Computed values

When a Zn atom (neighbours O at 1.86, 1.87 and 1.92 Å; nearest metal Zn at 3.08 Å; 2.21 Å from the defect) at an O vacancy (charge +2; the missing O was bonded to 1 In, 1 Ga and 1 Zn; nearest metals In at 2.1 Å, Zn at 2.2 Å, Ga at 2.4 Å, Zn at 2.9 Å and Zn at 3.0 Å) in amorphous InGaZnO4 is calculated with HSE06 on r2SCAN geometries (remark: such values missed their lab check; a learned potential made the glass), the ⁶⁷Zn quadrupole coupling C_Q (eQV_zz/h) is 58.0 MHz and the asymmetry ηQ of the quadrupole coupling tensor is 0.41.